At the r2SCAN+D3 level, rock-salt cesium fluoride (Fm-3m, #225) (remark: of the electrons alone, at long wavelengths) shows a refractive index of 1.51 and a birefringence of 0.000. Experimentally, CsF (Fm-3m) has a refractive index of 1.477 (cubic, single crystal, at 589 nm, 298 K).